SiO2 [Ima2] | PBE0@PBE | calculated energy band gap: 8.18 eV; vs lab value: SiO2 (α-quartz, P3121): band gap = 8.9 eV
Mn2CoNi [P4/mmm], +2.4% shear strain between [100] and [001] | MACE-MPA-0 (machine-learned potential) | strain-induced change in total energy: 2.811 meV atom⁻¹ | τ: 3.058 GPa
ZrMoO5 [Pm], +1% biaxial strain in the (010) plane | PBE0@PBE | calculated energy band gap: 3.15 eV
VCr2Sn [Fm-3m] | DFT-r2SCAN (remark: doubtful) | electronic DOS in a window of about ±0.2 eV centered on the Fermi energy: 0.210 states/eV per atom | mean carrier speed at the Fermi energy: 2.682 10⁵ m/s | spin polarization near the Fermi level: -52.84 % | modulus of rigidity (Hill average): 90.53 GPa | modulus of elasticity (Hill average): 217.7 GPa | elastic stiffness coefficient c11: 215.4 GPa
Sc2Ge2S5 [P-3m1] | PBE+D2 | electron band mass: 0.37 m_0
Li2TaNbO6 [Amm2] | HSE06@PBE | calculated energy band gap: 5.44 eV
BaSrAl8 [Cmmm], +1.6% uniaxial strain along [100] | DFT-PBE (remark: without LO-TO splitting) | highest phonon wavenumber at q = 0 (without LO–TO splitting): 348 cm-1
WSSe, sheet | DFT-PBE (remark: doubtful) | electron affinity (EA): 4.11 eV
ScPbPBr2 [P-6m2], at 1.5 GPa | rVV10 | V/N: 33.6 Å^3/atom
ReSTe [P6_3mc] | PBE+D3(BJ) (remark: without LO-TO splitting) | highest phonon wavenumber at q = 0 (without LO–TO splitting): 379 cm-1
Sc5AlN6 [Cm] | DFT-PBE | mh* (harmonic average over directions): 0.371 m_0
Na2HCl [R-3m], +2% biaxial strain in the (0001) plane | DFT-PBEsol | V/N: 18.8 Å^3/atom